Simulation summary

With optB88-vdW//rev-vdW-DF2, we obtain for the elementary step AlH(CH$_{3}$)$_{2}$* + TaI$_{5}$* → AlH(CH$_{3}$)$_{2}$I* + TaI$_{4}$* on Al-terminated Al$_{3}$Ta(110) (remark: the same calculation in rev-vdW-DF2 missed its lab check; only an estimate, as no saddle converged) an activation barrier from the separately adsorbed reactants of 0.61 eV.